Calculated properties

Ge2Si2C (R3m, No. 160) by r²SCAN (remark: without LO-TO splitting) -> top optical phonon 780 cm-1
Al2Ga2P3As (Fmm2) by HISS -> calculated band gap 2.36 eV